[r2SCAN-D4//ωB97X-D3(BJ)] gas-phase dissociative electron attachment e⁻ + OsMe3 → OsMe2⁻ + CH3 (remark: not checked against measurements): thermodynamic threshold energy at 0 K = 1.73 eV
[ωB97M-V//ωB97X-D3(BJ)] gas-phase dissociative electron attachment e⁻ + W(NtBu)2(NMe2) → W(NtBu)(NMe2)⁻ + NtBu (remark: not checked against measurements; a ground state's spin is unsure): thermodynamic threshold energy at 0 K = 4.57 eV
[PBE0-D3(BJ)//ωB97X-D3(BJ)] gas-phase dissociative electron attachment e⁻ + Ta(NtBu)(NH2)3 → Ta(NtBu)(NH2)2⁻ + NH2 (remark: not checked against measurements): thermodynamic threshold energy at 0 K = 3.89 eV
[ωB97M-V//ωB97X-D3(BJ)] gas-phase dissociative ionization e⁻ + Si(OMe)3(O2CH) → Si(OMe)2(O2CH)⁺ + OCH3 + 2 e⁻ (remark: not checked against measurements): thermodynamic threshold energy at 0 K = 10.90 eV
[CCSD(T)//ωB97X-D3(BJ)] PI + O⁺ + 2e⁻ channel in the electron ionization of gas-phase POI (remark: not checked against measurements): thermodynamic threshold energy at 0 K = 19.73 eV
[r2SCAN-D4//ωB97X-D3(BJ)] gas-phase dissociative ionization e⁻ + GeH2Ph → GeHPh + H⁺ + 2 e⁻ (remark: not checked against measurements): thermodynamic threshold energy at 0 K = 16.05 eV
[r2SCAN-D4//ωB97X-D3(BJ)] gas-phase dissociative electron attachment e⁻ + Mo(EtCp)2H → Mo(EtCp)2 + H⁻ (remark: not checked against measurements): thermodynamic threshold energy at 0 K = 1.99 eV
[B2GP-PLYP-D3(BJ)//ωB97X-D3(BJ)] gas-phase ion-pair formation e⁻ + Hf(iPr)Cl3 → Hf(iPr)Cl2⁺ (rearranged) + Cl⁻ + e⁻ (remark: not checked against measurements): thermodynamic threshold energy at 0 K = 8.52 eV
[PBE0-D3(BJ)//ωB97X-D3(BJ)] gas-phase dissociative ionization e⁻ + nPrNH2 → C2H5⁺ + CH2NH2 + 2 e⁻, parent molecule: propylamine: thermodynamic threshold energy at 0 K = 11.44 eV
[B2GP-PLYP-D3(BJ)//ωB97X-D3(BJ)] the gas-phase dissociative ionization e⁻ + Mo(O2CH)3 → Mo(O2CH)2 + O2CH⁺ (rearranged) + 2 e⁻ (remark: not checked against measurements): thermodynamic threshold energy at 0 K = 11.64 eV
[ωB97M-V//ωB97X-D3(BJ)] gas-phase dissociative ionization e⁻ + ZnEt(SH) → ZnEt⁺ + SH + 2 e⁻ (remark: not checked against measurements): thermodynamic threshold energy at 0 K = 10.65 eV
[r2SCAN-D4//ωB97X-D3(BJ)] gas-phase ion-pair formation e⁻ + ZnEt(NMe2) → ZnEt⁺ + NMe2⁻ + e⁻ (remark: not checked against measurements): thermodynamic threshold energy at 0 K = 9.38 eV